First-principles data

DFT (r2SCAN) predicts that the (112̄) facet of ordered TiGe₀.₅Si₀.₅ in P2₁/m has a surface energy σ of 1.59 J/m².

DFT (r2SCAN) gives the (112̄3) facet of CoTi₃S₆ in R3̄ a surface energy σ of 0.53 J/m².

DFT (r2SCAN) gives the (101) facet of BaLu₂Te₄ in Pnma a surface energy σ of 0.60 J/m².

DFT (r2SCAN) gives the (100) surface of Na2Sn3O7 in Pnma a surface energy σ of 0.96 J/m².

DFT (r2SCAN) predicts that the (102) surface of CuBe2GaTe4 in I-4 has a surface energy σ of 0.41 J/m².

DFT (r2SCAN) gives the (10-10) surface of Tb2RhAl3 in P63/mmc a surface energy σ of 1.27 J/m².

DFT (r2SCAN) predicts that the (202̄1) facet of WRh₃ in P6₃/mmc has a surface energy σ of 2.82 J/m².

DFT (r2SCAN) gives the (011̄2) facet of BiScS₃ in R3c a surface energy σ of 0.39 J/m².

r2SCAN+rVV10 predicts that the (100) facet of ordered Cu₃Ta₀.₅Nb₀.₅Te₄ in P4̄m2 has a surface energy σ of 0.71 J/m².

DFT (r2SCAN) gives the (100) facet of CuSn₂Sb₃ in Cc a surface energy σ of 0.49 J/m².

DFT (r2SCAN) predicts that the (0001) facet of MoAlSi in P3₂12 has a surface energy σ of 2.21 J/m².

DFT (r2SCAN) gives the (010) facet of V₅C₂ in C2/m a surface energy σ of 3.00 J/m².

DFT (r2SCAN) predicts that the (110) surface of WMoB in Fmmm has a surface energy σ of 3.42 J/m².

DFT (r2SCAN) predicts that the (02-21) surface of LaMg2Ni9 in R-3m has a surface energy σ of 1.77 J/m².

DFT (PBEsol) gives the (112̄0) facet of LuCo₃Be₂ in P6/mmm a surface energy σ of 2.53 J/m².

r2SCAN+rVV10 gives the (102) facet of Zr₃SnO₈ in Fmm2 a surface energy σ of 1.46 J/m².

r2SCAN+rVV10 gives the (001) facet of Ba₄P₂O in Cmce a surface energy σ of 0.62 J/m².

r2SCAN+rVV10 gives the (101) surface of Ag2ZnGeTe4 in I-4 a surface energy σ of 0.41 J/m².

r2SCAN+U gives the (10-12) surface of Mg2Mo3O8 in P63mc (remark: may be polar) a surface energy σ of 1.51 J/m².

DFT (r2SCAN) gives the (001) facet of BaAg₂GeS₄ in I4̄2m a surface energy σ of 0.35 J/m².

DFT (r2SCAN) gives the (11-20) surface of LiBa3Os2O9 in P63/mmc a surface energy σ of 0.72 J/m².

DFT (r2SCAN) gives the (110) facet of HfRe in Pm3̄m a surface energy σ of 2.74 J/m².

DFT (r2SCAN) predicts that the (112) surface of La2Pd4GaGe3 in P-4m2 has a surface energy σ of 1.07 J/m².

DFT (r2SCAN) predicts that the (111) facet of ZrAuIn in F4̄3m (remark: may be polar) has a surface energy σ of 1.46 J/m².

r2SCAN+D4 gives the (0001) facet of Pt₃Se₄ in R3̄m a surface energy σ of 0.27 J/m².

DFT (r2SCAN) predicts that the (350) surface of Ca3SnH2 in Cmcm has a surface energy σ of 0.79 J/m².

DFT (r2SCAN) gives the (510) surface of Nb2O5 in Cmmm a surface energy σ of 0.88 J/m².

DFT (r2SCAN) gives the (015) facet of HfNb₂Mo in Immm a surface energy σ of 2.40 J/m².

DFT (r2SCAN) predicts that the (010) surface of CuCd2InS4 in Cm has a surface energy σ of 0.43 J/m².

DFT (r2SCAN) gives the (101̄1) facet of BaSb₂O₆ in P3̄1m a surface energy σ of 0.88 J/m².

DFT (r2SCAN) gives the (112̄) facet of Sr₂RuTaO₆ in C2/m a surface energy σ of 1.46 J/m².

DFT (r2SCAN) predicts that the (331) surface of Ga4SbP3 in P-43m has a surface energy σ of 0.88 J/m².